Computed values

According to scalar-relativistic LDA, an isolated pair of neutral Cl and Pt atoms (lowest electronic state found, relative to the separate atoms) (remark: not checked against measurements) has an interaction energy ΔE_int at 0.7 Å of 596.4 eV, an interaction energy ΔE_int at 0.8 Å of 356.0 eV and an interaction energy ΔE_int at 0.9 Å of 213.8 eV.